First-principles data

When interstitial C at the 1/2⟨111⟩ edge dislocation in W in Im-3m (Burgers vector 1/2⟨111⟩, line along ⟨112⟩, glide plane (110), one defect per 7.7 Å of line) is calculated with RPBE on PBEsol geometries (remark: the same calculation in r2SCAN missed its lab check), the dislocation binding energy Eb (Eb > 0 means attraction) is 1.95 eV.
When Ag at the coincidence interface of Cu(111) with two sheets of graphene (one solute atom per 0.66 nm², matched at 12:13 surface cells, rotated by 16.1°, graphene strained by -1.5% and -1.5%) is calculated with r²SCAN+rVV10 (remark: not checked against measurements; an idealized interface, with no sites tried inside the graphene), the segregation energy at the most stable site, relative to a substitutional site in bulk Cu (negative = favorable segregation) is -0.55 eV.
We ran r²SCAN on r²SCAN+rVV10 geometries on one NO molecule in FSG (SiOF) with 7 at.% F (modeled as Si36F8O68) (diffusion bottleneck in a single cell, Si11O11 ring, centred 2.02 Å from the closest atom of the pristine glass, closest contact O···F at 2.61 Å) (remark: not checked against measurements; the glass is a bond-switching model; the search can miss sites where the gas takes an electron or reacts) and found that its ETS − E_gas for permeation (TS: highest point of the easiest path through the glass, gas: free-gas reference state) is 0.56 eV and its diffusion activation energy ED (maximum along the most favourable pathway through the glass, measured from the most stable site) is 0.67 eV.
When a Zn atom (bonded to 4 O; 2.58 Å from the defect) at an O vacancy (charge +2; the missing O was bonded to 1 In and 2 Zn; nearest metals In at 2.3 Å, Zn at 2.6 Å, Zn at 2.9 Å, Zn at 2.9 Å and Zn at 3.1 Å) in amorphous In-Ga-Zn oxide (In:Ga:Zn = 1:3:6) is calculated with r2SCAN meta-GGA (remark: such values missed their lab check; a learned potential made the glass), the ⁶⁷Zn quadrupolar coupling constant C_Q is 36.4 MHz and the quadrupolar asymmetry parameter ηQ is 0.54.
We ran TASK on vacant O site near the boundary between non-crystalline Al2O3 and non-crystalline InGaZnO4 (at a depth of 1.5 Å in amorphous InGaZnO4 from interface 1, with 1 Ga and 2 In nearest neighbors) (remark: one site in one model; the glass itself may hold the carrier; a nearby site is lower; a lower state of another sort isn't counted; the carrier is trapped on other atoms nearby; a lower structure may be missing; the same calculation in HSE06 missed its lab check) and found that its trap energy ET − EV for the +2/0 transition, with respect to the a-InGaZnO4 valence band is 1.93 eV.
When a surface Mo atom (bonded to H, O and 10 Mo; 1.2 Å below the adsorbate-free surface's top heavy atom) beside reacted HexSH (split into C6H13S (on Mo) and H (on Mo)) on Mo(110), with half a layer of O in threefold hollows (2×1) (coverage 0.89 per nm²) is calculated with r²SCAN+rVV10 (remark: other products may be lower), the d(Mo–H) is 1.98 angstrom, the d(Mo–O) is 2.04 angstrom, the shortest Mo–Mo bond length is 2.60 angstrom and the largest bond length d(Mo–Mo) is 3.20 angstrom.
When an In atom (bonded to 6 O at 2.14 to 2.25 Å) in amorphous multicomponent oxide with In, Ga and Zn cations in a mole ratio of 10:1:1 (undefected host, quenched structure no. 4) is calculated with r2SCAN meta-GGA (remark: such values missed their lab check, which had only other elements; a learned potential made the glass), the ¹¹⁵In quadrupole coupling C_Q (eQV_zz/h) is 145 MHz and the quadrupolar asymmetry parameter ηQ is 0.40.
When fcc Al(111) surface with one O adatom per surface cell (surface unit cell of area 111 Å²) is calculated with r2SCAN meta-GGA (remark: not checked against measurements), the fraction of reflected electrons with conserved in-plane wavevector is 0.72 and the share of reflected electrons that change band is 0.05.
We ran ωB97M-V/SMD//B3LYP-D4 on OH⁻-mediated Si–N bond breaking in the Si(NH2)2F-NHSiH3 cluster model of silicon nitride in water (3 extra explicit H2O, [etchant] = 1 M, associative pathway) (remark: this method missed its lab check; ωB97M-V's Si-N barriers are far below those from measured etch rates) and found that its gas-phase electronic contribution to ΔG‡ at 25 °C is -73.1 kJ mol⁻¹, its contribution of implicit solvation to the free energy of activation at 25 °C is 57.9 kJ mol⁻¹, its zero-point correction to the Gibbs free energy barrier at 25 °C is 10.7 kJ mol⁻¹, its thermal enthalpy contribution to ΔG‡ at 25 °C is -3.1 kJ mol⁻¹ and its entropic contribution (−TΔS‡) to the Gibbs free energy of activation at 25 °C is 59.1 kJ mol⁻¹.
When the reaction Ni(cyclo[C(CHCH3)CHCHCHCH])* → Ni* + cyclo[C(CHCH3)CHCHCHCH]* on Ni/Si-terminated NiSi(111) is calculated with harmonic transition-state theory on r²SCAN+rVV10//rev-vdW-DF2 (remark: the same calculation in rev-vdW-DF2 missed its lab check on barriers; the saddle has no imaginary mode on a rigid slab; the surface itself rearranges; the saddle is mainly another motion than the bond's breaking), the 200 °C forward rate constant, log10(k/s⁻¹) is 1.7, the 300 °C forward rate constant, log10(k/s⁻¹) is 3.5, the 400 °C forward rate constant, log10(k/s⁻¹) is 4.9 and the 300 °C reverse rate constant per site at unit coverages, log10(k/s⁻¹) is 8.0.
When an interstitial Ir atom in Si (charge 0, spin 1/2, about Cs symmetry, nucleus: Si with 4 Si at 2.33 to 2.53 Å and 1 Ir at 2.38 Å, 4.69 Å from the atom with the most spin) is calculated with HSE06 hybrid DFT, the local spin population from Voronoi analysis is 0.135 electrons, the site-projected net spin of s character (PAW sphere) is 0.003 electrons, the p-projected spin magnetization within the atom's PAW sphere is 0.050 electrons and the d-orbital spin population in the atom's PAW sphere is 0.001 electrons.
When TS2 for cleavage of the Ga–As bond of the GaAs model cluster GaCl2(H2O)-AsH2 by HBr in water (3 further explicit waters, etchant at 1 mol/L, its parts already together, a path on which the metal first binds the new group; at this point: Ga-Br forms) is calculated with B3LYP-D4/C-PCM, the Ga–As distance to the leaving group is 2.528 angstrom, the imaginary frequency magnitude is 38 cm^-1, the internuclear distance of the nascent Ga–Br bond is 2.689 angstrom and the angle between the forming bond and the leaving-group bond is 83 deg.
When a Si atom occupying an O lattice site in cubic Y2O3 in #206 is calculated with HSE06 hybrid DFT, the ZPL energy for hole capture by the +3 charge state is 3.32 eV, the reorganisation energy λ for hole capture by a centre of charge +3 is 0.95 eV, the ⟨ħω⟩ (h⁺ capture, initial q = +3) is 54 meV, the lower bound on the HR factor for hole capture at charge +3 is 17.5, the classical NMP hole-capture barrier (initial charge state +3) is 1.49 eV and the luminescence peak if a centre of charge +3 captures a hole radiatively is 2.38 eV.
When an In atom (bonded to 6 O; 3.81 Å from the defect) at an O vacancy holding one H (charge +1; as H on metal; the missing O was bonded to 2 In, 1 Ga and 1 Zn; nearest metals In at 2.0 Å, In at 2.2 Å, Ga at 2.3 Å, Zn at 2.9 Å and Ga at 3.3 Å) in amorphous multicomponent oxide with In, Ga and Zn cations in a mole ratio of 3:1:2 is calculated with HSE06 on r²SCAN geometries (remark: such values missed their lab check, which had only other elements; a learned potential made the glass), the ¹¹⁵In quadrupole coupling C_Q (eQV_zz/h) is 416 MHz.
When a 5-layer stack of WSe2 in AbA CaC AbA CaC AcA stacking (site order: bottom to top, uppercase = anion) is calculated with rev-vdW-DF2 with spin-orbit coupling (remark: not checked against measurements), the difference in mean electrostatic potential at the atomic sites (layer 2 minus layer 1, counted from the bottom) is 59.6 mV, the difference in mean electrostatic potential at the atomic sites (layer 3 minus layer 2, counted from the bottom) is -49.0 mV, the difference in mean electrostatic potential at the atomic sites (layer 4 minus layer 3, counted from the bottom) is 49.4 mV and the difference in mean electrostatic potential at the atomic sites (layer 5 minus layer 4, counted from the bottom) is -8.9 mV.
We ran optB88-vdW//rev-vdW-DF2 on the reaction NH2* → NH* + H* on Ru(0001) precovered with 5.9 NH per nm² (1.02 nm² cell) (remark: the same calculation in rev-vdW-DF2 missed its lab check on clean surfaces' barriers; the layer rearranges into a lower form than its reference; counts from the reactant's rearranged layer) and found that its Ea from the adsorbed reactant is 1.01 eV.